Calculated properties

bare Ru(0001) surface, (cyclopentadienyl)tris(dimethylamido)hafnium adsorbed on a full inhibitor layer of diethyl sulfide (bound by Et2S → C2H5S* + C2H5*; 2.5 per nm²), slab cell with a surface area of 1.57 nm² / rev-vdW-DF2//r2SCAN+rVV10 (remark: not checked against measurements) / molecular adsorption energy (negative if bound) -0.77 eV
non-crystalline SiO<sub>2</sub> with 4.1 surface OH groups per square nanometer, Mo(C6H6)2 adsorbed on a full inhibitor layer of (dimethylamino)trimethylsilane (bound by SiMe3(NMe2) + H* → SiC3H9* + C2H7N; 2.8 per nm²), less one molecule per cell,, slab cell with a surface area of 1.45 nm² / optB88-vdW//r2SCAN+rVV10 (remark: not checked against measurements; a structure isn't fully relaxed; one patch of a glass that a learned potential made; the slab has a lower form) / molecular adsorption energy (negative if bound) -0.94 eV
amorphous Si<sub>3</sub>N<sub>4</sub>, surface groups: 4.3 NH<sub>2</sub>/nm² + 4.3 NH/nm², MoCl5 adsorbed on a full inhibitor layer of methanesulfonic acid (bound by MeSO3H + NH2* → CH3SO3* + NH3; 3.4 per nm²), slab cell with a surface area of 1.16 nm² / optB88-vdW//r2SCAN+rVV10 (remark: not checked against measurements; one patch of a glass that a learned potential made; the slab has a lower form) / molecular adsorption energy (negative if bound) -0.89 eV
bare W(110), (cyclopentadienyl)tris(dimethylamido)hafnium adsorbed, 1.13 nm² cell / RPBE//r2SCAN+rVV10 (remark: not checked against measurements; crowded by its periodic images; the adsorbed molecule has a nearly broken bond) / molecular adsorption energy (negative if bound) -0.15 eV